Calculated properties

YSc2InN4 (I4/mmm) by PET-MAD-S 1.6 (machine-learned potential) → enthalpy of formation -1.5 eV per atom
Ti2CuB2 (Cmmm, no. 65) by DFT-HSE06 (remark: doubtful: it includes the strain energy of another functional's geometry) → enthalpy of formation -0.7 eV per atom